Ba₂₄Th₇TiS₅₆ [Amm2, No. 38]; r2SCAN+rVV10; average volume per atom: 28 A^3/atom
UO₂(ClO₄)₂ [P1̄, No. 2]; r2SCAN+rVV10; average volume per atom: 14 A^3/atom